r²SCAN+rVV10 predicts that the etch step *ReO3 + *Cl → ReO3Cl(g) (the Re is an adatom, and takes Cl from the terrace) on Re(0001) with 5.7 Cl per nm² on its terrace (1.05 nm² cell) has an interatomic Re-Cl distance in the activated complex (bond made by the reaction) of 2.39 Å, a length of the shortest of 3 scissile Re-Cl bonds in the transition-state geometry of 3.52 Å, a length of the longest of 3 scissile Re-Cl bonds in the transition-state geometry of 4.82 Å and a lower bound on the magnitude of the transition-state imaginary frequency of 61 cm-1.